| Compound | Space group | System | Method | Total magnetic moment per atom [μB per atom] |
|---|---|---|---|---|
| intermetallic Fe$_5$Pt$_2$Pd$_2$Ni | No. 99 | (110) face, 5.6 Å slab | GGA-PBEsol | 1.71 |